Computed values

zinc-blende InP (space group F-43m), O on P's site next to interstitial H, charge +2, atom: P with 4 In at 2.51 to 2.61 Å, 2.9 Å from the defect / PBEsol ΔSCF on r2SCAN geometries (remark: such values missed their lab check, which had only other elements; one k-point can split like atoms by about 0.3 eV) / core-level P 2p binding-energy shift (relative to the perfect crystal): 0.58 eV
zinc-blende gallium(III) phosphide, substitutional O on the P site ($\mathrm{O_{P}}$), charge +1, atom: P with 4 Ga at 2.30 to 2.39 Å, 4.2 Å from the defect / PBEsol ΔSCF on r2SCAN geometries (remark: such values missed their lab check, which had only other elements) / core-level P 2p binding-energy shift (relative to the perfect crystal): 0.42 eV
4H-silicon carbide (space group No. 186), P-vacancy pair ($\mathrm{P_{Si}}$–$\mathrm{Vac_{C}}$), 4H polytype, charge -1, on the C site with 4 Si at 1.89 Å and the Si site with 4 C at 1.89 to 1.90 Å, atom: P with 3 C at 1.86 to 1.88 Å, part of the defect / r2SCAN ΔSCF (remark: such values missed their lab check, which had only other elements) / core-level P 2p binding-energy shift (relative to P on Si's site at charge +1): -2.54 eV / initial-state part of the P 2p shift (relative to P on Si's site at charge +1): -2.28 eV / final-state (screening) part of the P 2p shift (relative to P on Si's site at charge +1): -0.26 eV
beta-silicon nitride (space group No. 176), O-P pair ($\mathrm{O_{N}}$–$\mathrm{P_{Si}}$), charge 0, on the N site with 3 Si at 1.73 Å, atom: P with 3 N at 1.73 to 1.77 Å, part of the defect / r2SCAN ΔSCF (remark: such values missed their lab check, which had only other elements) / core-level P 2p binding-energy shift (relative to P on Si's site at charge +1): -2.94 eV / initial-state part of the P 2p shift (relative to P on Si's site at charge +1): -2.89 eV / final-state (screening) part of the P 2p shift (relative to P on Si's site at charge +1): -0.05 eV
alpha-quartz silicon dioxide (space group No. 154), P-vacancy pair ($\mathrm{P_{Si}}$–$\mathrm{Vac_{O}}$), charge +1, atom: P with 3 O at 1.55 to 1.56 Å and 1 Si at 2.42 Å, part of the defect / PBEsol ΔSCF on r2SCAN geometries (remark: such values missed their lab check, which had only other elements) / core-level P 2p binding-energy shift (relative to P on Si's site at charge +1): -1.16 eV